Calculated properties

1. orthorhombic calcium indium silicide Ca₅InSi₂ (Fmmm), neutral calcium on the indium site, 32-atom cell, from the pure elements: DFT-r2SCAN E_form 2.5 eV
2. trigonal cadmium mercury zinc sulfide CdHgZnS₃ (P3m1), neutral copper in an interstitial position, 24-atom cell, from the pure elements: SevenNet-0 (machine-learned potential) (remark: doubtful) E_form 0.7 eV
3. hexagonal intermetallic LaScCu₄ (P6/mmm), neutral scandium on the lanthanum site, 24-atom cell, from the pure elements: DFT-r2SCAN E_form 0.6 eV
4. rhombohedral intermetallic Nb₃Mo₄ (R3m), neutral molybdenum vacancy (next to 7 Mo and 7 Nb), 28-atom cell, Mo-rich: r2SCAN+SOC (remark: doubtful) E_form 4.6 eV
5. InGa7TeSe7 (P3m1), neutral Se vacancy (site 6 of 7), 48-atom cell, from the pure elements: HSE06+D3(BJ) (remark: doubtful: it includes the strain energy of another functional's geometry) E_form 3.8 eV
6. orthorhombic magnesium cadmium sulfide MgCdS₂ (Pmc2₁), neutral magnesium on the cadmium site, 32-atom cell, from the pure elements: DFT-HSE06 E_form -1.6 eV
7. monoclinic intermetallic YGa₃ (C2/m), neutral yttrium on the gallium site (10-fold site), 36-atom cell, Y-rich: DFT-r2SCAN E_form 0.2 eV
8. trigonal BaSrZn₂SiSn (P3m1), neutral zinc on the tin site, 24-atom cell, from the pure elements: DFT-PBEsol E_form 1.3 eV
9. tetragonal intermetallic Ti₅In₂Sn (I4/mmm), neutral indium on the titanium site (next to 4 Sn and 8 Ti), 40-atom cell, from the pure elements: DFT-PBEsol E_form 0.3 eV
10. rhombohedral rhodium bismuth sulfide Rh₃Bi₂S₂ (R3̄m), neutral bismuth vacancy (6-fold site), 28-atom cell, from the pure elements: DFT-PBEsol E_form 1.9 eV
11. tetragonal Zn₆S₂Se₃Te (P4̄m2), neutral zinc vacancy (site 2 of 3), 24-atom cell, from the pure elements: MACE-MPA-0+D3(BJ) (machine-learned potential) (remark: doubtful: the cell, or its vacuum, may be too small for this result) E_form 1.9 eV
12. tetragonal intermetallic La₂Au₃AgAl₄ (P4̄m2), neutral aluminum vacancy (site 1 of 3), 30-atom cell, from the pure elements: DFT-r2SCAN E_form 2.1 eV